Simulation summary

Calculations on an O atom (bonded to 3 Ga; 2.53 Å from the defect) at an O vacancy holding one H (charge +1; as H on metal; the missing O was bonded to 1 In, 1 Ga and 1 Zn; nearest metals Zn at 1.9 Å, Ga at 2.0 Å, In at 2.2 Å, Ga at 2.6 Å and Ga at 2.9 Å) in InGaZnO<sub>4</sub> (amorphous) with HSE06 on r2SCAN geometries (remark: such values missed their lab check; a learned potential made the glass) yield an electric quadrupole coupling constant C_Q of the O-17 nucleus of 6.63 MHz.